First-principles data

bare Cu(111) slab, surface Cu atom (bonded to 9 Cu, and to Mo of the adsorbate; 0.2 Å below the adsorbate-free surface's top heavy atom) beside intact adsorbed MoCl5, surface coverage 1.14 nm⁻²
functional: r2SCAN on r2SCAN+rVV10 geometries
remark: may include a change of magnetic state
Bader charge of Cu (with the core hole, counting its charge): 0.39 e

ZnTe (F-43m), interstitial Cu at the intrinsic stacking fault on (111), charge +1
functional: r2SCAN
Bader charge of Cu (on the lowest site in the fault): 0.20 e
distance from Cu to its nearest atom (on the lowest site in the fault): 2.59 Å
Bader charge of Cu (far from the fault): 0.21 e
distance from Cu to its nearest atom (far from the fault): 2.59 Å

amorphous Ti38B25N37 with one Ti atom replaced by Cu, average over sites
functional: r2SCAN
remark: a learned potential made the glass
Bader charge of Cu: 0.42 e
Bader volume of Cu: 12.1 Å³
magnetic moment of Cu: 0.0 μB
distance from Cu to its nearest atom: 1.99 Å

one Cu atom on free-standing graphene with a divacancy rebuilt as three pentagons and three heptagons, where it lands
functional: r2SCAN+rVV10
Bader charge of Cu: 0.62 e
Hirshfeld moment of Cu: 0.00 μB
net spin moment: 0 μB
shortest Cu-C distance: 2.12 Å